Calculated properties

RbOs2O6 [Fd-3m] by r²SCAN → total magnetic moment per atom 0.00 μB/atom
Pm-3m RuAl(110) on F-43m InAs(110) by r2SCAN+rVV10 with HSE06 band edges (remark: this method failed a lab check: a barrier's change between two metals on one substrate) → barrier height ΦBn -0.524 eV, barrier height ΦBp 0.815 eV
film of Sr2Ru3O10(100) on Mg(10-11), coincidence cell 4 by r2SCAN+rVV10 → ideal work of separation 4.38 J/m2, shortest interatomic distance across the interface 1.90 angstrom, interfacial contact potential 0.219 eV
β-gallium oxyhydroxide by an estimate of the branch point (r2SCAN) → branch-point energy EBP above the valence-band edge 3.70 eV